Calculated properties

According to hybrid DFT (HSE06), the magnesium–phosphorus complex (Mg$_\text{Si}$–P$_\text{Si}$) in β-silicon nitride (ground-state structure at each charge state q) (remark: not checked against measurements) has a relaxation volume (charge -1, Fermi level at the valence band top) of 6.3 Å³, a relaxation volume (charge -1, Fermi level at the conduction band bottom) of 4.1 Å³, a slope of the formation energy with tensile biaxial strain in the (001) plane (charge -1, Fermi level at the valence band top) of -107 meV/%, a slope of the formation energy with tensile strain under uniaxial stress along [100] (charge -1, Fermi level at the valence band top, minimum over orientations) of -55 meV/% and a slope of the formation energy with tensile strain under uniaxial stress along [100] (charge -1, Fermi level at the valence band top, maximum over orientations) of -10 meV/%.
According to hybrid DFT (HSE06), the aluminum–fluorine complex (Al$_\text{La}$–F$_\text{O}$) in A-type lanthanum oxide (0 charge state, spin-1/2, at the O site with 6 La neighbors at an average distance of 2.73 Å, near-C1 symmetry) (remark: the cell is far too small for this state) has a net spin on all the Al atoms of 0.00 electrons, a net spin on all the F atoms of 0.00 electrons, a net spin on all the La atoms of 0.54 electrons and a net spin on all the O atoms of 0.45 electrons.
At the optB88-vdW//rev-vdW-DF2 level, the reaction Ti(N(CH3)2)2Cl* → Ti(N(CH3)2)2* + Cl* on Si/Ti-terminated Ti5Si3(0001) (remark: the same calculation in rev-vdW-DF2 missed its lab check; the program warned about an electronic state) shows an activation barrier from the adsorbed reactant of 0.54 eV.
At the HSE06 ΔSCF on r2SCAN+rVV10 geometries level, a surface O atom (bonded to Si, and to Ge of the adsorbate; 0.3 Å below the adsorbate-free surface's top heavy atom; one of 2 alike) beside the adsorbed product of the step O-H* + O-GeI3* → (O)2GeI2* + HI (earlier: GeI4 binds at O-H and loses I as HI) on a-SiO$_{2}$ (4.1 OH/nm²) (adsorption density 0.69 nm⁻²) (remark: its lab check passed, but had no case like this; one small patch, and a learned potential made the glass; the surface is metastable, as it has a lower form; the product may have lower forms) shows a core-level O 1s binding energy (from the vacuum level of the adsorbate-free surface, calibrated to one measured line) of 537.86 eV and a core-level O 1s binding-energy shift (relative to the substrate's own line) of -0.31 eV.
At the r2SCAN+rVV10 level, the ligand transfer F* + Si(CH3)4 → CH3* + SiF(CH3)3, which hands CH3 to a top Ga atom (originally bonded to 5 F) on amorphous GaF3 (1.39 nm² cell) (remark: this method missed its lab check on barriers; one site of one small amorphous model; the product has a lower form) shows an overall barrier (largest rise from any state to a later one, desorption included) of 1.40 eV.
At the RPBE//rev-vdW-DF2 level, the reaction HfH(NH2)Cl* → Hf(NH2)Cl* + H* on Hf/N-terminated HfN(100) shows an activation barrier from the adsorbed reactant of 0.70 eV.
According to DFT (r2SCAN), N on O's site next to N on O's site in bixbyite In2O3 (Ia-3) (charge +3, C2 symmetry, atom: the other of the defect's two N, with 1 N and 3 In as neighbours) has an on-site force constant (stiffest axis, with all other atoms held) of 86.6 eV/Å², an on-site force constant (middle axis, with all other atoms held) of 5.85 eV/Å² and an on-site force constant (softest axis, with all other atoms held) of 3.15 eV/Å².
According to RPBE//rev-vdW-DF2, the ALD surface step H$_{2}$* + O* → OH* + H* on Ru(10-15) with 8.9 nm⁻² of preadsorbed O (slab area 1.35 × 10⁻¹⁴ cm² per cell) (remark: not checked against measurements; the layer rearranges into a higher form than its reference, and a lower one may exist; the search may have missed a lower arrangement of the layer) has a reaction energy (each species adsorbed separately) of -0.89 eV.
At the RPBE//rev-vdW-DF2 level, adsorbed CH$_{2}$NCCH on the Al/Cu-terminated (001) facet of the η2 phase of CuAl (lattice parameters a > c > b) (remark: the same calculation in rev-vdW-DF2 missed its lab check on binding energies) shows a harmonic free energy of adsorption at 10 Pa (200 °C) of -1.13 eV, a harmonic free energy of adsorption at 10 Pa (300 °C) of -0.83 eV and a harmonic free energy of adsorption at 10 Pa (400 °C) of -0.54 eV.
At the LAK on r2SCAN geometries level, Cd-doped Ge (Fd-3m, 6.8×10²⁰ cm⁻³, 1.56 at.% substitutional Cd) (periodic dopants in charge state q = 0, undoped lattice parameters from r2SCAN, w/o SOC, CB edge taken as E$_{c}$(L)) (remark: not checked against measurements) shows a Fermi level below the valence band edge (undoped host with as many holes in rigid bands) of 0.486 eV and a density of states at the Fermi level (undoped host with as many holes in rigid bands) of 4.9e+21 per eV per cm³.
At the HSE06 on r2SCAN geometries level, an O atom (bonded to 1 In, 1 Ga and 2 Zn; 3.68 Å from the defect) at an O vacancy holding two H (charge +2; as one H on metal and a hydroxyl; the missing O was bonded to 1 Ga and 2 Zn; nearest metals Ga at 1.9 Å, Zn at 2.0 Å, Zn at 2.5 Å, Ga at 3.3 Å and Zn at 3.4 Å) in amorphous In-Ga-Zn oxide (In:Ga:Zn = 1:1:2) (remark: such values missed their lab check; a learned potential made the glass) shows a quadrupole coupling C_Q of ¹⁷O of 2.24 MHz.
According to r2SCAN + T-matrix and Boltzmann transport, substitutional boron on the gallium site (B$_\text{Ga}$) in indium gallium zinc oxide (R3m, no. 160) (ordered host, 1×10²⁰ defects per cm³ in charge state 0) (remark: this method missed its lab check; the real, disordered material conducts heat much less well) has a lattice thermal conductivity at 300 K (along c) of 15.5 W/(m K).
At the transition-state theory with Eckart tunneling on r2SCAN-D4//ωB97X-D3(BJ) level, the gas-phase oxidative addition of HF to RhCl(CO) to form RhHClF(CO) (remark: the same calculation in ωB97M-V missed its lab check on rates; needs a change of spin, so may be far slower; another path, which needs no crossing of spins, may set the rate; may be far slower at low pressure) shows a log10 of the rate constant in cm³ molecule⁻¹ s⁻¹ (100 °C, singlet path, high-pressure limit) of -13.2, a log10 of the rate constant in cm³ molecule⁻¹ s⁻¹ (200 °C, singlet path, high-pressure limit) of -13.0, a log10 of the rate constant in cm³ molecule⁻¹ s⁻¹ (300 °C, singlet path, high-pressure limit) of -12.9 and a log10 of the rate constant in cm³ molecule⁻¹ s⁻¹ (400 °C, singlet path, high-pressure limit) of -12.7.
At the DFT (PBEsol) level, lattice diffusion of C in fcc Cu (remark: the same calculation in r2SCAN missed its lab check) shows a migration barrier of the interstitial C of 1.20 eV.
At the r2SCAN ΔSCF on HSE06 geometries level, an added Si atom (bonded to 4 O at 1.62 to 1.66 Å; 3.0 Å into the amorphous InGa3Zn2O8 from the interface) at Si on Ga's site with added H (charge +2; 1.8 Å into the amorphous InGa3Zn2O8 from the interface) in a stack of a-HfO$_{2}$ on a-InGa$_{3}$Zn$_{2}$O$_{8}$ (remark: atoms' shifts narrowly missed their lab check; one small model of the interface; includes a wider rearrangement of the stack) shows a core-level Si 2p binding energy (from the valence band maximum of amorphous InGa3Zn2O8, calibrated to one measured line) of 100.75 eV.
According to HSE06-D3(BJ)//r2SCAN+rVV10, the reaction SiH4 → SiH3* + H* (dissociative adsorption) on bare monoclinic HfO2(-111) (1.31 nm² cell) (remark: r2SCAN+rVV10 missed its lab check on barriers; a higher saddle may lie on the way) has an activation barrier (from the adsorbed state) of 0.19 eV, a transition-state energy (relative to the separated reactants) of -0.74 eV, a reverse barrier of 0.20 eV and an overall barrier (largest rise from any state to a later one) of 0.19 eV.
According to optB88-vdW//rev-vdW-DF2, the decomposition of surface-bound MoOCl$_{4}$ to surface-bound MoCl$_{4}$ and O on Mo(321) with 5.4 coadsorbed Al atoms per nm² (slab area 1.11 × 10⁻¹⁴ cm² per cell) (remark: the same calculation in rev-vdW-DF2 missed its lab check on clean surfaces' barriers; the clean surface's value is doubtful) has an energy of the transition state less that on the clean surface, both relative to the gas of 1.67 eV.
According to HSE06 on r2SCAN geometries, an O atom (bonded to 1 Ga and 3 Zn; 3.52 Å from the defect) at an O vacancy holding two H (charge 0; as two H on metals; the missing O was bonded to 2 Ga and 1 Zn; nearest metals Ga at 1.7 Å, Ga at 2.9 Å, Ga at 3.1 Å, Zn at 3.6 Å and Ga at 3.7 Å) in amorphous ternary oxide containing gallium and zinc in a mole ratio of 1 to 1 (remark: such values missed their lab check; a learned potential made the glass; includes a lasting rearrangement of the glass) has a quadrupole coupling C_Q of ¹⁷O of -3.65 MHz.
At the r2SCAN+rVV10 level, an unsupported (100) thin film of β-phase (C2/m) Ga$_{2}$O$_{3}$ with a thickness of 6 cation layers (hkl in the 12.2 × 3.0 × 5.8 Å setting, 2×1 supercell, unpassivated, 2 Mg-substituted Ga sites and 1 O vacancy per 35 Å² cell, dopants in the first cation layer from the surface) (remark: this method missed its lab check) shows a segregation energy from the film's middle (negative if favorable) of -0.376 eV per Mg.
At the r2SCAN+rVV10 level, a bilayer of ZrSSe (Se-Zr-S from the bottom) on GaSe with its upper layer shifted 1/6 of the cell's long diagonal from AbbA AbC stacking (stacking letters from the bottom up, uppercase anions and lowercase cations, common strained lattice, AbbA BcA at a shift of 1/3) (remark: not checked against measurements) shows an energy relative to AbbA BcA stacking of 46.50 meV per unit cell, an interlayer spacing between the facing atomic planes of 3.546 Å and an electrostatic potential step (vacuum above minus below) of -51.0 mV.
At the r2SCAN ΔSCF on HSE06 geometries level, an N atom (bonded to 3 Si at 1.69 to 1.79 Å; 4.5 Å from the defect's centre; 0.7 Å into the amorphous Si2N2O from the interface) at an N vacancy (charge -1; 3.2 Å into the amorphous Si2N2O from the interface) in a stack of Si$_{2}$N$_{2}$O-on-silicon system with (001) substrate orientation (remark: atoms' shifts narrowly missed their lab check; one small model of the interface) shows a core-level N 1s binding-energy shift (relative to the mean line inside the amorphous Si2N2O without the defect) of -0.63 eV.
According to DFT (r2SCAN), Hf on Si's site near the interface of monoclinic HfO2(001) on amorphous SiO2 (1.6 Å into the amorphous SiO2 from interface 2, at a site bonded to 4 O, Fermi level at the VBM of monoclinic HfO2, against hcp Hf and Si) (remark: one site in one model; includes a wider rearrangement of the stack; not checked against measurements) has a formation energy (charge -1) of 4.65 eV.
At the collision theory for hard spheres 5 Å across level, the gas-phase oxidative addition of HCl to Mo(CH$_{2}$CHCHCH$_{2}$)$_{2}$ to form MoH(CH$_{2}$CHCHCH$_{2}$)$_{2}$Cl (remark: not checked against measurements; no saddle was found, and the real rate may be far lower; needs a change of spin, so may be far slower; may be far slower at low pressure) shows a log10 of an upper bound on the rate constant in cm³ molecule⁻¹ s⁻¹ (100 °C, singlet path, high-pressure limit) of -9.4, a log10 of an upper bound on the rate constant in cm³ molecule⁻¹ s⁻¹ (200 °C, singlet path, high-pressure limit) of -9.3, a log10 of an upper bound on the rate constant in cm³ molecule⁻¹ s⁻¹ (300 °C, singlet path, high-pressure limit) of -9.3 and a log10 of an upper bound on the rate constant in cm³ molecule⁻¹ s⁻¹ (400 °C, singlet path, high-pressure limit) of -9.3.
According to ωB97M-V//ωB97X-D3(BJ), the gas-phase dissociation Zr(OMe)4(NCMe)⁺ → Zr(OMe)4⁺ + MeCN (NCMe: acetonitrile) (remark: not checked against measurements) has a dissociation energy at 0 K of 1.44 eV.
At the optB86b-vdW on r2SCAN geometries level, Co on Ru's site in RuSi (Pm-3m) (remark: a structure wasn't relaxed in its final electronic state) shows a magnetic moment of Co of 0 μB.
According to rev-vdW-DF2, CH$_{2}$ on θ-CuAl$_{2}$(101), Al/Cu termination (remark: this method missed its lab check) has a formation energy (against CH4(g) and H2(g)) of 1.09 eV.
At the TASK on r2SCAN geometries level, InN:Sn (P6₃mc) with [Sn] = 4.5×10²⁰ cm⁻³ (1.39% of In sites) (periodic charge-neutral doping, pristine r2SCAN lattice constants, SOC not included) (remark: not checked against measurements) shows a number of free electrons per dopant of 1.
According to a mean-field microkinetic model on RPBE//rev-vdW-DF2 (worse than guessing on published processes), thermal ALD of TiSi on Si-terminated TiSi(210) (axes b < c < a) from TiCpCl3, then Si3H8 (doses: 10 Pa for 2 s then 100 Pa for 10 s, with 5 s purges) (remark: this model missed its lab check; the model has no sink for the precursor's carbon, so any that stays limits growth; some by-products' volatility is assumed; no growth of TiSi, with solid SiC favoured; that may be false, as this functional puts deposition too far uphill) has a net Si growth per cycle (200 °C) of 0.00 atoms/nm² and a net Ti growth per cycle (200 °C) of 0.00 atoms/nm².
At the ωB97M-V/C-PCM//B3LYP-D4 level, H$_{2}$O$_{2}$ cleavage of the Si–N bond in Si(OH)$_{3}$–N(SiH$_{3}$)$_{2}$ (Si3N4 cluster model) in aqueous solution, without O–O bond scission (explicit solvation by 3 further H2O, 1 mol dm⁻³ etchant, by an associative mechanism) (remark: this method missed its lab check; ωB97M-V's Si-N barriers are far below those from measured etch rates) shows a Gibbs energy barrier at 25 °C (largest rise from the reactants or any minimum reached first) of 106.3 kJ/mol and a log10 of the Eyring rate per bond in s⁻¹ (25 °C, 1 mol/L of etchant) of -5.8.
At the RPBE on r2SCAN geometries level, Ru migration by the vacancy mechanism in OsAl (Pm-3m) (on Al's site, paired with a vacancy of Al) (remark: not checked against measurements; an upper bound; activation energies built on it missed their lab check) shows a migration barrier (in all three dimensions) of 4.22 eV and a top of the highest hop in which the guest moves (above the lowest guest-vacancy pair) of 1.92 eV.
At the r2SCAN with HSE06 band edges level, substitutional nickel on the zinc site (Ni$_\text{Zn}$) in zincblende zinc sulfide (F-43m, no. 216) (remark: this method missed its lab check on levels) shows a zero phonon line (hole capture at charge -1) of 2.27 eV, a relaxation energy (hole capture at charge -1) of 0.24 eV, a mean phonon energy (hole capture at charge -1) of 27 meV, a lower bound on the Huang Rhys factor (hole capture at charge -1) of 9.0, a classical barrier to nonradiative capture (hole capture at charge -1) of 4.34 eV and an emission width at 300 K (hole capture at charge -1) of 0.27 eV.
According to BEEF-vdW on rev-vdW-DF2 geometries, an ordered monolayer of the phosphonic acid C6H7O3P (R-PO(OH)2 → RPO3* + H2, R = phenyl) on bare Ir(111) (5.24 molecules per nm², 2 per cell) (remark: not checked against measurements) has a work function of the uncoated surface of 5.71 eV.